We ran rMS-RPBEl on CoNiMn2 (P4/mmm) and found that its density of states within about 0.4 eV of the Fermi energy is 0.498 states/eV per atom, its spin polarisation of the electronic states near the Fermi level is 64.05 % and its largest local spin magnetic moment μ_spin is 3.422 μ_B.

When neutral V_{N} (6-fold site) in ScZr6N8 (Fm-3m) (periodic cell with 30 atoms) is calculated with r²SCAN+D3(BJ)-ATM, the density of states within about 0.4 eV of the Fermi energy is 0.175 states/eV per atom.

When Ag_{Au} in SrAuP (P-6m2) (12.5% Ag substitution) is calculated with DFT (PBEsol), the density of states within about 0.4 eV of the Fermi energy is 0.237 states/eV per atom.

When Hf3TaFe4 (P4/mmm) is calculated with r2SCAN meta-GGA, the density of states within about 0.4 eV of the Fermi energy is 0.502 states/eV per atom, the spin polarisation of the electronic states near the Fermi level is 43.77 % and the largest local spin magnetic moment μ_spin is 1.252 μ_B.

When LaYRh4Si4 (P4/mmm) is calculated with r²SCAN+SOC, the density of states within about 0.4 eV of the Fermi energy is 0.445 states/eV per atom.

When Ti4GeN3 (P63/mmc) is calculated with HSE06 hybrid DFT, the density of states within about 0.4 eV of the Fermi energy is 0.363 states/eV per atom.

When Pd_{Ru} in TiTa3RuCo7 (R3m) (1 out of 4) is calculated with DFT (PBEsol), the density of states within about 0.4 eV of the Fermi energy is 1.399 states/eV per atom, the spin polarisation of the electronic states near the Fermi level is -8.21 % and the largest local spin magnetic moment μ_spin is 0.460 μ_B.

When Zn_{Al} (next to 4 Co and 4 Ni) in CoNi3Al4 (Pmmm) (1 out of 16) is calculated with AM05, the density of states within about 0.4 eV of the Fermi energy is 0.517 states/eV per atom.

When Hf_{Ti} (12-fold site) in Ti6Ga2P (P-62m) (1 out of 18) is calculated with r2SCAN meta-GGA, the density of states within about 0.4 eV of the Fermi energy is 0.856 states/eV per atom.

We ran r2SCAN meta-GGA on a neutral Fe vacancy in ScVFe4 (F-43m) (24-atom cell) (remark: doubtful) and found that its density of states within about 0.4 eV of the Fermi energy is 0.742 states/eV per atom, its spin polarisation of the electronic states near the Fermi level is -42.22 %, its total magnetic moment per cell is 21.92 μ_B and its largest local spin magnetic moment μ_spin is 2.758 μ_B.

We ran OFR2 on neutral C_{i} in Ta4Cr9 (R-3m) (periodic cell with 52 atoms) and found that its density of states within about 0.4 eV of the Fermi energy is 0.875 states/eV per atom.

When Si_{Ga} (11-fold site) in TiIrGa5 (P4/mmm) (5% Si substitution) is calculated with r2SCAN meta-GGA, the density of states within about 0.4 eV of the Fermi energy is 0.422 states/eV per atom.

We ran BEEF-vdW on Zn substituting for Pd in TiPdAu6 (C2/m) (1 in 4) and found that its density of states within about 0.4 eV of the Fermi energy is 0.579 states/eV per atom.

When Sc_{Ba} (site 2 of 2) in hexagonal BaFeO3 (1 out of 6) is calculated with r2SCAN meta-GGA (remark: doubtful: the run may have ended in a false, metastable or unconverged electronic or spin state), the density of states within about 0.4 eV of the Fermi energy is 0.228 states/eV per atom, the spin polarisation of the electronic states near the Fermi level is -96.87 %, the total magnetic moment per cell is 19 μ_B and the largest local spin magnetic moment μ_spin is 3.910 μ_B.

We ran r²SCAN+SOC on Sc2SiS (Cmcm) and found that its density of states within about 0.4 eV of the Fermi energy is 0.483 states/eV per atom.

We ran r2SCAN meta-GGA on Pb_{Al} in Zr2ZnAl (I4/mmm) (1 out of 8) and found that its density of states within about 0.4 eV of the Fermi energy is 0.691 states/eV per atom.

When neutral Vac_{V} in TiVO4 (Pnc2) (periodic cell with 24 atoms) is calculated with DFT (PBEsol), the density of states within about 0.4 eV of the Fermi energy is 0.362 states/eV per atom, the spin polarisation of the electronic states near the Fermi level is -25.18 %, the total magnetic moment per cell is 0.979 μ_B and the largest local spin magnetic moment μ_spin is 0.141 μ_B.

When neutral Al_{Ag} in VAgAl2 (P4/mmm) (periodic cell with 32 atoms) is calculated with r²SCAN+D3(BJ)-ATM, the density of states within about 0.4 eV of the Fermi energy is 0.502 states/eV per atom.

We ran r2SCAN meta-GGA on neutral V_{Mn} in Nb2Mn3Rh (P63/mmc) (periodic cell with 36 atoms) and found that its density of states within about 0.4 eV of the Fermi energy is 1.057 states/eV per atom.

When neutral V_{Zr} (site 2 of 3) in Zr5TiN6 (C2/m) (periodic cell with 36 atoms) is calculated with HSE06 hybrid DFT, the density of states within about 0.4 eV of the Fermi energy is 0.265 states/eV per atom.

We ran r2SCAN meta-GGA on Cd substituting for Ag in Au3Ag2In3 (P63/mcm) (1 in 8) and found that its density of states within about 0.4 eV of the Fermi energy is 0.282 states/eV per atom.

When Ti2Co3Si (P63/mmc) is calculated with DFT (PBEsol), the density of states within about 0.4 eV of the Fermi energy is 1.068 states/eV per atom.

When neutral V_{Si} in SiBi3O7 (P63) (periodic cell with 44 atoms) is calculated with HSE06 hybrid DFT, the density of states within about 0.4 eV of the Fermi energy is 0.002 states/eV per atom.

When La_{Y} in Y2FePt3Si4 (C222) (1 out of 6) is calculated with r²SCAN+SOC, the density of states within about 0.4 eV of the Fermi energy is 0.391 states/eV per atom.